{"compound": "Hg4ZnSeTe4", "space_group": "R3m", "system": "under uniaxial strain of +1% in the [0001] direction", "method": "GAM", "computed band gap Eg [eV]": 0.0}
{"compound": "CuTi4Al5", "space_group": "P4/mmm", "method": "PET-MAD-S 1.6 (machine-learned potential)", "atomic volume [Å^3/atom]": 15}
{"compound": "Ca2ZnO3", "space_group": "P-3m1", "method": "PBEsol+D3(BJ)", "Debye temperature from elastic constants [K]": 577.8}
{"compound": "CuZnHgBSe4", "space_group": "I-4", "method": "LC-ωPBE", "computed band gap Eg [eV]": 5.8}
{"compound": "MnTiVO4", "space_group": "Cm", "method": "v2-sregTM", "net spin moment [Bohr magnetons per atom]": 0.4}
{"compound": "Co2Al3", "space_group": "P-3m1", "method": "rMS-RPBEl", "atomic volume [Å^3/atom]": 14}
{"compound": "MgO", "space_group": "Fm-3m", "method": "rVV10", "density ρ [g/cm^3]": 3.482, "average distance from each atom to its closest neighbor [angstrom]": 2.126, "lattice constant a [angstrom]": 4.252, "avg. NN distance at the Mg site (4 neighbors) [angstrom]": 2.126, "lab value": "density 3.58 g/cm³ (magnesia), a = 4.213 Å (face-centred cubic)"}
{"compound": "Bi6S2Se2Te5", "space_group": "C2/m", "method": "rev-vdW-DF2", "computed band gap Eg [eV]": 0.4}
{"compound": "VPt2S2Se4", "space_group": "P-3m1", "system": "spins alternating (10-10) planes", "method": "r²SCAN+D3(BJ)", "N(E) within ~0.4 eV of EF [states/eV per atom]": 0.366, "maximum atom-resolved spin moment [μB]": 1.479, "relative energy vs. FM start [meV per V atom]": 22.09}
{"compound": "TaMoS2Se2", "system": "freestanding sheet, uniaxial strain εxx = +4%, x ∥ shortest lattice vector", "method": "WC", "N(E) within ~0.2 eV of EF [states/eV per atom]": 0.502}
{"compound": "SrIrGaO6", "space_group": "P312", "method": "PET-OMat-S (machine-learned potential)", "remark": "without LO-TO splitting", "maximum zone-center phonon frequency (no LO-TO splitting) [cm^-1]": 693}
{"compound": "VPtTe4", "space_group": "P2/m", "method": "rev-vdW-DF2", "atomic volume [Å^3/atom]": 26}
{"compound": "Al3GaS4F4", "space_group": "P3m1", "method": "r²SCAN+D3(BJ)", "incompressibility [GPa]": 36}
{"compound": "MgCu2PbSe4", "space_group": "I-4", "method": "r2SCAN", "N(E) within ~0.2 eV of EF [states/eV per atom]": 0.256}
{"compound": "Ca2N", "space_group": "R-3m", "method": "rVV10", "lowest optical phonon frequency at Γ (imaginary shown as negative) [cm^-1]": 166.8}
{"compound": "Sr4Li3AgTe4F4", "space_group": "I-42m", "system": "under uniaxial strain of -1% in the [110] direction", "method": "PBEsol", "electron band mass [mₑ]": 0.29}